crystal, case, functional, remark, result
amorphous Ga-Zn oxide (Ga:Zn = 1:1), "O atom (neighbours Ga at 1.97 Å (which has 4 O), Zn at 1.97 Å (4 O), Ga at 1.98 Å (4 O), Zn at 2.13 Å (4 O); 2.61 Å from the defect) at an O vacancy holding two H (charge 0; as two H on metals; the missing O was bonded to 2 Ga and 1 Zn; nearest metals Ga at 1.8 Å, Zn at 2.0 Å, Zn at 3.0 Å, Zn at 3.1 Å and Ga at 3.2 Å)", LAK on r2SCAN geometries, such values missed their lab check; a learned potential made the glass; includes a lasting rearrangement of the glass, C_Q(¹⁷O) 5.21 MHz; asymmetry parameter of the nuclear quadrupole interaction 0.87
amorphous indium zinc oxide with an atomic In:Zn ratio of 2:1, "O atom (bonded to 2 In and 2 Zn; 3.21 Å from the defect) at interstitial H (charge +1; as a hydroxyl; nearest metals In at 2.6 Å, In at 2.7 Å, In at 2.7 Å, Zn at 2.8 Å and In at 2.9 Å)", HSE06 on r2SCAN geometries, such values missed their lab check; a learned potential made the glass; includes a lasting rearrangement of the glass, C_Q(¹⁷O) 4.42 MHz
amorphous In-Zn oxide (In:Zn = 5:1), "O atom (bonded to 3 In; 3.83 Å from the defect) at an O vacancy holding one H (charge -1; as H on metal; the missing O was bonded to 3 In; nearest metals In at 1.7 Å, In at 1.9 Å, In at 2.3 Å, Zn at 3.0 Å and In at 3.8 Å)", LAK on r2SCAN geometries, "such values missed their lab check; a learned potential made the glass; it may ionize in a larger cell; metals trap two of the electrons, and in HSE06 such forms are almost never as stable as charge +1", C_Q(¹⁷O) 2.70 MHz
amorphous gallium zinc oxide with an atomic Ga:Zn ratio of 5:1, "O atom (bonded to 4 Ga; 3.10 Å from the defect) at interstitial H (charge -1; as H on metal; nearest metals Ga at 1.6 Å, Ga at 1.7 Å, Ga at 2.8 Å, Ga at 3.0 Å and Ga at 3.1 Å)", LAK on r2SCAN geometries, such values missed their lab check; a learned potential made the glass; usually not the lowest form at this charge, C_Q(¹⁷O) -1.38 MHz